r²SCAN predicts that GdZn12 [I4/mmm] has an electronic DOS at the Fermi energy of 0.18 per eV per atom. r²SCAN gives BaNiSn [P21/c] an electronic DOS at the Fermi energy of 0.32 per eV per atom.